Task: estimate the RPBE on r²SCAN+rVV10 geometries result for one Mn atom on a free-standing octahedral (1T) HfS2 monolayer missing one S atom from its upper face (remark: not checked against measurements).
Answer: Ea for penetration of the sheet from above, from the landing site 2.10 eV and through-layer migration barrier for an atom landing on the lower face, relative to its landing site 2.44 eV